A pair made of a hydrogen interstitial and substitutional zinc in diamond cubic silicon [#227] (charge 0, C1 but nearly Cs symmetry, atom: the defect's H, with 1 Si and 1 Zn as neighbours) was studied in r²SCAN, where its ∠Si–H–Zn equals 159 deg.